Computed values

transition-state theory on rev-vdW-DF2//r²SCAN+rVV10 (no better than guessing on published processes) run on clean TiN(100) vs. a-SiO₂ with 4.1 OH/nm², initial uptake of W(CO)6 after the inhibitor butanethiol (100 Pa; a layer with a one-molecule gap in each cell wherever it stays), precursor at 10 Pa (remark: this method missed its lab check on sticking probabilities; first steps on ideal surfaces, not a film's selectivity; one patch of a glass that a learned potential made; the limits are for a further step that takes 1 s or no time; the slab has a lower form; this approach missed its lab check on selectivity; uptake on TiN(100) may be too high) finished: lower bound of log10 of the TiN(100)-to-SiO₂ uptake-rate ratio at 350 °C = -18.3, upper estimate of the log10 relative uptake rate, TiN (100) versus SiO₂, at 350 °C = -16.9